r²SCAN+rVV10 predicts that the band of the torsion of OH bonded to Si (mixed with the Mo-C stretch of C bonded to Mo and O; one mode per cell) at the reacting site after the step Mo(CO)6 → Mo(CO)5* + CO on hydroxylated α-cristobalite SiO₂(101) (single silanols, 4.9 OH/nm²) (simulation cell of 1.6 nm²) (remark: such values missed their lab check in r2SCAN+rVV10; the product may have lower forms; less sure, as it couples to atoms that were held) has a harmonic wavenumber of 452 cm-1.
DFT (r2SCAN) predicts that a Ga atom (bonded to 4 O and 1 H; to 4 O without the defect; 1.78 Å from the defect) at an O vacancy holding two H (charge 0; as two H on metals; the missing O was bonded to 3 Ga; nearest metals Ga at 1.7 Å, Ga at 1.9 Å, Ga at 2.0 Å, Ga at 3.2 Å and Zn at 3.2 Å) in a-GaZnO (Ga:Zn = 5:1) (remark: not checked against measurements; a learned potential made the glass; includes a lasting rearrangement of the glass; with the core hole its sign may differ) has an initial-state Ga 1s binding-energy shift (relative to its element's mean in the defect-free film) of 0.24 eV and an initial-state Ga 1s binding-energy shift (relative to the same atom without the defect) of 0.11 eV.
PBEsol on HSE06 geometries gives the Y_{Hf}-Si_{Hf} complex in HfSiO₄ (hafnium orthosilicate) [#141] (charge -2, spin 1/2, about C1 symmetry, nucleus: Y with 8 O at 2.18 to 2.39 Å, part of the defect, 3.2 Å from the atom with the most spin) (remark: the isotropic part lacks core polarization) an isotropic ⁸⁹Y hyperfine coupling a of -1.50 MHz and an axial ⁸⁹Y hyperfine coupling b (A∥ = a + 2b) of -0.15 MHz.
DD-PBE0 on HSE06 geometries gives a vacancy of B next to interstitial H in BN [F-43m] (charge 0, spin 1, about C3v symmetry, nucleus: B with 4 N at 1.51 to 1.58 Å, 1.51 Å from the atom with the most spin, mean of 3 alike) an isotropic ¹¹B hyperfine coupling a of -8.18 MHz, an axial ¹¹B hyperfine coupling b (A∥ = a + 2b) of 1.07 MHz, a quadrupole coupling eQVzz/h of ¹¹B of -0.39 MHz and a net spin on the atom (in its Voronoi cell) of -0.008 electrons.
DFT (r2SCAN) gives interstitial I in TiC [Fm-3m] (most stable site, I takes a site of C and pushes that atom out, I next to 6 Ti and 13 C, host C displaced off the lattice sites, I taken from I2 gas) (remark: not checked against measurements; the small cell strains the interstitial, raising its energy) a solution energy (without zero-point energy) of 9.75 eV and a solution energy (with zero-point energy) of 9.79 eV.
rev-vdW-DF2 predicts that an ordered monolayer of the silanetriol C12H28O3Si (O-H* + R-Si(OH)3 → O-Si(OH)2R* + H2O, R = dodecyl) on Si(111), with one OH on each top Si atom (3.91 molecules per nm², 2 per cell) (remark: the silanes aren't cross-linked) has a number of gauche bonds in the tails of 0 per cell, a mean number of bonds to the surface of 1 per molecule and a mean bond length from the molecule's Si to the surface's O of 1.68 Å.
r²SCAN+rVV10 gives O vacancy close to the Ge(001)/GeO₂ interface (2.1 Å into the amorphous GeO2 from interface 1, total charge 0, reaction: Ge-Ge + H2O → Ge-OH + H-Ge) (remark: one path at one site in one model; r2SCAN's zero-point terms may not suit the hybrids; not checked against measurements) an energy of the transition state relative to the neutral site alone and H2O in the gas of 1.27 eV.
DFT (r2SCAN) gives an O atom (bonded to 3 In and 1 Zn; 3.70 Å from the defect) at interstitial H (charge +1; as a hydroxyl; nearest metals Zn at 2.4 Å, Zn at 2.5 Å, Zn at 2.5 Å, In at 2.8 Å and Zn at 2.9 Å) in a-InZnO (In:Zn = 2:1) (remark: such values missed their lab check; a learned potential made the glass; the sign means little, as η is near 1) a quadrupole coupling C_Q of ¹⁷O of 3.03 MHz and a field-gradient asymmetry η of 1.
HISS + one-dimensional multiphonon theory with HSE06 coupling predicts that the Hᵢ-Ga_{Al} complex in α-aluminum oxide [#167] (total magnetic moment 0 μB for q = -1 and 1 μB for q = -2) (remark: such values missed their lab check badly, and real capture can be far faster) has a direct multiphonon capture cross-section at 300 K (electron capture at charge -1) of 9.3e-18 cm².
DFT (r2SCAN) gives an O atom (bonded to 3 Ga; 2.73 Å from the defect) at an O vacancy (charge 0; the missing O was bonded to 3 Ga; nearest metals Ga at 1.4 Å, Ga at 1.5 Å, Ga at 2.3 Å, Ga at 3.3 Å and Ga at 3.3 Å) in amorphous Ga2O3 (remark: such values missed their lab check; a learned potential made the glass) a quadrupole coupling C_Q of ¹⁷O of 6.38 MHz and a field-gradient asymmetry η of 0.10.
hybrid DFT (HSE06) predicts that the W_{Hf}-Sr_{Hf} complex in HfZrO₄ (HZO) [#7] (polar orthorhombic phase, Hf and Zr in alternate (001) planes, charge -2, spin 1, about C1 symmetry, nucleus: O with 1 W at 2.07 Å, 1 Hf at 2.13 Å and 1 Zr at 2.15 Å, 2.07 Å from the atom with the most spin) has a principal ¹⁷O hyperfine value (smallest in size) of -0.61 MHz, a principal ¹⁷O hyperfine value (middle in size) of 0.67 MHz, a principal ¹⁷O hyperfine value (largest in size) of 6.03 MHz and a core-polarization part of the isotropic ¹⁷O hyperfine coupling of 1.14 MHz.
rev-vdW-DF2 gives a single Pb adatom on bare tetragonal W2N(001), of the β-Mo2N type (remark: the surface is metastable, as it has a lower form) a distance to the nearest W atom (at its lowest site) of 2.96 Å, a height above the clean surface's outermost atom (at its lowest site) of 1.84 Å, a Bader charge (at its lowest site) of -0.10 e and a magnitude of its Hirshfeld spin moment (at its lowest site) of 0.00 μB.